| crystal | case | method | remark | result |
|---|---|---|---|---|
| Nb interstitial in a-W2C | inserted into the largest voids, then relaxed, average over sites | PBEsol on r²SCAN geometries | the same calculation in r2SCAN missed its lab check; a learned potential made the glass; some hops end in hardly any well; an estimate, as the glass settled further at some sites; single hops understate the barrier to diffusion | solution energy at the saddle point of the lowest-barrier hop, relative to bulk Nb 2.94 eV |
| an extra Li atom in amorphous Ni60Nb40 | relaxed from the largest voids, mean over sites | r2SCAN | not checked against measurements; a learned potential made the glass; some hops don't start from their lowest state | solution energy at the saddle point of the lowest-barrier hop, relative to bulk Li 1.98 eV |
| an extra B atom in amorphous TiN | relaxed from the largest voids, mean over sites | RPBE on r²SCAN geometries | the same calculation in r2SCAN missed its lab check; a learned potential made the glass; some hops don't start from their lowest state; an estimate, as the glass settled further at some sites; single hops understate the barrier to diffusion | solution energy at the saddle point of the lowest-barrier hop, relative to bulk B 1.57 eV |
| Mo interstitial in a-Ti37Al27C36 | inserted into the largest voids, then relaxed, average over sites | r2SCAN | this method missed its lab check; a learned potential made the glass; an estimate, as the glass settled further at some sites; single hops understate the barrier to diffusion | solution energy at the saddle point of the lowest-barrier hop, relative to bulk Mo 1.96 eV |
| an extra Hf atom in amorphous Zr41Si11N48 | relaxed from the largest voids, mean over sites | r2SCAN | this method missed its lab check; a learned potential made the glass; an estimate, as the glass settled further at some sites; single hops understate the barrier to diffusion | solution energy at the saddle point of the lowest-barrier hop, relative to bulk Hf 0.94 eV |
| Re interstitial in a-Ni50Zr50 | inserted into the largest voids, then relaxed, average over sites | PBEsol on r²SCAN geometries | not checked against measurements; a learned potential made the glass; some hops end in hardly any well; other atoms move most in some hops | solution energy at the saddle point of the lowest-barrier hop, relative to bulk Re 1.52 eV |
| an extra Al atom in amorphous W2N | relaxed from the largest voids, mean over sites | RPBE on r²SCAN geometries | the same calculation in r2SCAN missed its lab check; a learned potential made the glass; other atoms move most in some hops; the glass settled further at some sites; an estimate, as the glass settled further at some sites; single hops understate the barrier to diffusion | solution energy at the saddle point of the lowest-barrier hop, relative to bulk Al 1.71 eV |
| Ga interstitial in a-Ru46W28N26 | inserted into the largest voids, then relaxed, average over sites | RPBE on r²SCAN geometries | the same calculation in r2SCAN missed its lab check; a learned potential made the glass; the glass settled further at some sites; an estimate, as the glass settled further at some sites; single hops understate the barrier to diffusion | solution energy at the saddle point of the lowest-barrier hop, relative to bulk Ga 1.34 eV |
| V interstitial in a-TiN | inserted into the largest voids, then relaxed, average over sites | r2SCAN | this method missed its lab check; a learned potential made the glass; the electronic state varies in some hops; an estimate, as the glass settled further at some sites; single hops understate the barrier to diffusion | solution energy at the saddle point of the lowest-barrier hop, relative to bulk V 1.75 eV |
| Hf interstitial in a-Ta50Si20N30 | inserted into the largest voids, then relaxed, average over sites | RPBE on r²SCAN geometries | the same calculation in r2SCAN missed its lab check; a learned potential made the glass; other atoms move most in some hops; an estimate, as the glass settled further at some sites; a lower path may be missing; single hops understate the barrier to diffusion | solution energy at the saddle point of the lowest-barrier hop, relative to bulk Hf 2.03 eV |
| In interstitial in a-TaN | inserted into the largest voids, then relaxed, average over sites | r2SCAN | this method missed its lab check; a learned potential made the glass; an estimate, as the glass settled further at some sites; single hops understate the barrier to diffusion | solution energy at the saddle point of the lowest-barrier hop, relative to bulk In 5.47 eV |
| Ti interstitial in a-W2C | inserted into the largest voids, then relaxed, average over sites | r2SCAN | this method missed its lab check; a learned potential made the glass; the glass settled further at some sites; other atoms move most in some hops; an estimate, as the glass settled further at some sites; some hops end in hardly any well; single hops understate the barrier to diffusion | solution energy at the saddle point of the lowest-barrier hop, relative to bulk Ti 2.43 eV |
| an extra Y atom in amorphous W50Si20N30 | relaxed from the largest voids, mean over sites | r2SCAN | this method missed its lab check; a learned potential made the glass; other atoms move most in some hops; a lower path may be missing; an estimate, as the glass settled further at some sites; single hops understate the barrier to diffusion | solution energy at the saddle point of the lowest-barrier hop, relative to bulk Y 1.14 eV |
| In interstitial in a-Ta4N5 | inserted into the largest voids, then relaxed, average over sites | PBEsol on r²SCAN geometries | the same calculation in r2SCAN missed its lab check; a learned potential made the glass; other atoms move most in some hops; an estimate, as the glass settled further at some sites; single hops understate the barrier to diffusion | solution energy at the saddle point of the lowest-barrier hop, relative to bulk In 3.02 eV |
| Sn interstitial in a-Ni60Nb40 | inserted into the largest voids, then relaxed, average over sites | RPBE on r²SCAN geometries | not checked against measurements; a learned potential made the glass; other atoms move most in some hops | solution energy at the saddle point of the lowest-barrier hop, relative to bulk Sn 1.87 eV |
| Sn interstitial in a-Cu50Zr50 | inserted into the largest voids, then relaxed, average over sites | r2SCAN | not checked against measurements; a learned potential made the glass; other atoms move most in some hops | solution energy at the saddle point of the lowest-barrier hop, relative to bulk Sn 0.58 eV |